Calculated properties

Task: estimate the PET-OMAD-S (machine-learned potential) result for Co2CuNb (space group Fm-3m) (under biaxial strain of -1.5% in the (001) plane).
Answer: total energy per atom referenced to zero strain -0.982 meV per atom and mean in-plane stress σ∥ (positive = tensile) 1.078 GPa

Q: What does GAM give for P3PbSbSn2Zn (space group P1) (under biaxial strain of +0.5% in the (100) plane)?
A: The total energy per atom referenced to zero strain is 0.225 meV per atom and the mean in-plane stress σ∥ (positive = tensile) is 0.276 GPa.

Q: What does r²SCAN give for Cs2Ac2SeS3 (space group Pm) (+1.6% uniaxial strain along [100], other dimensions held)?
A: The total energy per atom referenced to zero strain is 1.889 meV per atom and the longitudinal stress in uniaxial tension (+) or compression (−) is 1.035 GPa.

Task: estimate the GGA-PBEsol result for Ga6P2AsSb3 (space group P3m1) (+2.4% uniaxial strain along [0001]).
Answer: total energy per atom referenced to zero strain 5.084 meV per atom and longitudinal stress in uniaxial tension (+) or compression (−) 2.745 GPa

Task: estimate the r²SCAN result for Hg2SSe4Zn3 (space group R3m) (+3.6% biaxial strain in (11-20), no Poisson relaxation).
Answer: total energy per atom referenced to zero strain 25.92 meV per atom and mean in-plane stress σ∥ (positive = tensile) 4.326 GPa

Q: What does CHGNet 0.3.0 (machine-learned potential) give for L12 Pd3Ti (-3% strain applied along the [111] axis)?
A: The total energy per atom referenced to zero strain is 5.919 meV per atom and the longitudinal stress in uniaxial tension (+) or compression (−) is -4.222 GPa.

Task: estimate the BEEF-vdW result for RbLiZnF6 (space group P312) (-0.75% uniaxial strain along [0001]).
Answer: total energy per atom referenced to zero strain 0.162 meV per atom and longitudinal stress in uniaxial tension (+) or compression (−) -0.159 GPa

Q: What does MACE-MPA-0 (machine-learned potential) give for GeS2 (germanium disulphide) (space group I-42d) (-1.2% strain applied along the [110] axis)?
A: The total energy per atom referenced to zero strain is 0.244 meV per atom and the longitudinal stress in uniaxial tension (+) or compression (−) is -0.259 GPa.

Task: estimate the PET-OMAD-S (machine-learned potential) result for Mo2Si4TaTi (space group Pmm2) (-1.5% strain applied along the [010] axis).
Answer: total energy per atom referenced to zero strain 1.915 meV per atom and longitudinal stress in uniaxial tension (+) or compression (−) -2.725 GPa

Q: What does PET-OMat-S+D3(BJ) (machine-learned potential) give for ordered In0.75Al0.25As (space group R3m) (+2.4% [11-20] uniaxial strain, lateral dimensions fixed)?
A: The total energy per atom referenced to zero strain is 4.606 meV per atom and the longitudinal stress in uniaxial tension (+) or compression (−) is 2.261 GPa.

Q: What does PET-MAD-S 1.6 (machine-learned potential) give for S2TeZn3 (space group P3m1) (under biaxial strain of -1% in the (0001) plane)?
A: The total energy per atom referenced to zero strain is 1.856 meV per atom and the mean in-plane stress σ∥ (positive = tensile) is -1.343 GPa.

Task: estimate the MACE-MPA-0 (machine-learned potential) result for orthorhombic tridymite (silicon(IV) oxide) (space group C222_1) (-3% [001] uniaxial strain, lateral dimensions fixed).
Answer: total energy per atom referenced to zero strain 3.518 meV per atom and longitudinal stress in uniaxial tension (+) or compression (−) -2.343 GPa

Q: What does MEAM (force field) give for CsCl-type CoFe (under biaxial strain of -2.4% in the (110) plane)?
A: The total energy per atom referenced to zero strain is 19.74 meV per atom and the mean in-plane stress σ∥ (positive = tensile) is -11.90 GPa.

Task: estimate the optB88-vdW result for MgSnO3 (magnesium metastannate) (space group P2_1/m) (+3% biaxial strain in (001), no Poisson relaxation).
Answer: total energy per atom referenced to zero strain 14.11 meV per atom and mean in-plane stress σ∥ (positive = tensile) 5.386 GPa

Task: estimate the GFN1-xTB (tight binding) result for ordered Sn0.375Ge0.625 (space group Cm) (under biaxial strain of +3% in the (001) plane).
Answer: total energy per atom referenced to zero strain 13.85 meV per atom and mean in-plane stress σ∥ (positive = tensile) 2.599 GPa

Task: estimate the r²SCAN+D4 result for WZ indium monoarsenide (under biaxial strain of -1.5% in the (0001) plane).
Answer: total energy per atom referenced to zero strain 5.247 meV per atom and mean in-plane stress σ∥ (positive = tensile) -2.019 GPa

Task: estimate the GFN1-xTB (tight binding) result for CdGa2O4 (cadmium gallium oxide) (space group P-42m) (under biaxial strain of +1.2% in the (001) plane).
Answer: total energy per atom referenced to zero strain 1.281 meV per atom and mean in-plane stress σ∥ (positive = tensile) 1.140 GPa

Task: estimate the MACE-MPA-0 (machine-learned potential) result for ordered AlAs0.5Sb0.5 (space group P3m1) (under biaxial strain of +0.5% in the (0001) plane).
Answer: total energy per atom referenced to zero strain 0.481 meV per atom and mean in-plane stress σ∥ (positive = tensile) 0.573 GPa

Q: What does r²SCAN give for Li3NbS3Te (space group R3m) (-2% biaxial strain in the (0001) plane)?
A: The total energy per atom referenced to zero strain is 1.248 meV per atom and the mean in-plane stress σ∥ (positive = tensile) is -0.341 GPa.

Task: estimate the GFN1-xTB (tight binding) result for ordered Ge0.25Si0.75 (space group P-4m2) (under biaxial strain of +1.5% in the (001) plane).
Answer: total energy per atom referenced to zero strain 3.809 meV per atom and mean in-plane stress σ∥ (positive = tensile) 1.772 GPa

Task: estimate the PET-OMAD-S+D3(BJ) (machine-learned potential) result for AsCdGaS (space group R3m) (under biaxial strain of -2% in the (0001) plane).
Answer: total energy per atom referenced to zero strain 7.229 meV per atom and mean in-plane stress σ∥ (positive = tensile) -2.587 GPa

Task: estimate the GGA-PBEsol result for Al2AsBP2 (space group I-4m2) (under biaxial strain of -0.8% in the (001) plane).
Answer: total energy per atom referenced to zero strain 1.196 meV per atom and mean in-plane stress σ∥ (positive = tensile) -1.336 GPa

Q: What does GGA-PBEsol give for SrSeO4 (strontium selenate) (space group I4_1/a) (under biaxial strain of -2.25% in the (001) plane)?
A: The total energy per atom referenced to zero strain is 6.743 meV per atom and the mean in-plane stress σ∥ (positive = tensile) is -3.615 GPa.

Q: What does PET-OMat-S (machine-learned potential) give for Mg4SnSe2Te3 (space group R3m) (+1% biaxial strain in the (0001) plane)?
A: The total energy per atom referenced to zero strain is 1.414 meV per atom and the mean in-plane stress σ∥ (positive = tensile) is 0.877 GPa.

Q: What does MACE-MPA-0 (machine-learned potential) give for KGeO6I (space group P312) (+2.4% uniaxial strain along [1-100], other dimensions held)?
A: The total energy per atom referenced to zero strain is 4.538 meV per atom and the longitudinal stress in uniaxial tension (+) or compression (−) is 3.784 GPa.

Task: estimate the DFT-LDA result for corundum-type diindium trioxide (space group R-3c) (under biaxial strain of -1.5% in the (11-20) plane).
Answer: total energy per atom referenced to zero strain 4.488 meV per atom and mean in-plane stress σ∥ (positive = tensile) -3.888 GPa

Task: estimate the mBEEF result for GaBAs2 (space group R3m) (-0.5% biaxial strain in the (10-10) plane).
Answer: total energy per atom referenced to zero strain 1.561 meV per atom and mean in-plane stress σ∥ (positive = tensile) -1.087 GPa

Q: What does SevenNet-0 (machine-learned potential) give for La2GeMoO8 (space group I-4) (+2.4% biaxial strain in the (001) plane, other dimensions held)?
A: The total energy per atom referenced to zero strain is 12.88 meV per atom and the mean in-plane stress σ∥ (positive = tensile) is 5.856 GPa.

Task: estimate the PET-OMat-S (machine-learned potential) result for TaCr2 (space group Fd-3m) (+0.75% biaxial strain in the (111) plane).
Answer: total energy per atom referenced to zero strain 1.612 meV per atom and mean in-plane stress σ∥ (positive = tensile) 2.456 GPa

Q: What does CHGNet 0.3.0 (machine-learned potential) give for PbS2Sn (space group R-3m) (under biaxial strain of +0.5% in the (0001) plane)?
A: The total energy per atom referenced to zero strain is 0.077 meV per atom and the mean in-plane stress σ∥ (positive = tensile) is 0.096 GPa.

Q: What does r²SCAN give for 10H-carborundum (space group P3m1) (-1% strain applied along the [0001] axis)?
A: The total energy per atom referenced to zero strain is 1.851 meV per atom and the longitudinal stress in uniaxial tension (+) or compression (−) is -5.771 GPa.

Q: What does PET-OMat-S (machine-learned potential) give for CsH2RbS2 (space group Pm) (under biaxial strain of +0.75% in the (100) plane)?
A: The total energy per atom referenced to zero strain is 0.184 meV per atom and the mean in-plane stress σ∥ (positive = tensile) is 0.137 GPa.